Calculated properties

* ZnIn$_2$SiN$_4$(102) surface [I-42m, #121]: r2SCAN VBM depth below vacuum 5.3 eV